Calculated properties

Ca₆HfSe₂S₆ in Fm3̄m | r2SCAN0 (remark: doubtful: it includes the strain energy of another functional's geometry) | excess enthalpy over a mechanical mixture of Fm3̄m Ca₆HfS₈ and Fm3̄m Ca₆HfSe₈: 12.01 meV per atom